Formula & Space group & System & Method & Remark & Formation energy sensitivity to equibiaxial tensile strain in the (001) plane for the defect with charge 0, ∂E$_{form}$/∂ε [meV/%] & Strain derivative of the defect formation energy under uniaxial tension along [100], charge state 0 [meV/%] \\
\hline
indium gallium zinc oxide & P2/m & vanadium dopant on a Ga site, cation-ordered cell, minimum-energy defect configuration for every charge state & DFT-r2SCAN & the supercell may bias an open shell's anisotropy; not checked against measurements & -13 & 3 \\